Computed values

wurtzite GaN (P63mc), Au on Ga's site, charge -1, spin 1/2, about C3v symmetry, nucleus: Ga with 4 N at 1.92 to 1.96 Å, 3.21 Å from the atom with the most spin, mean of 3 alike
functional: PBEsol on HSE06 geometries
remark: the isotropic part lacks core polarization
gallium-69 contact hyperfine constant: -36.7 MHz
anisotropic part (A∥ − a_iso)/2 of the ⁶⁹Ga hyperfine interaction: 1.09 MHz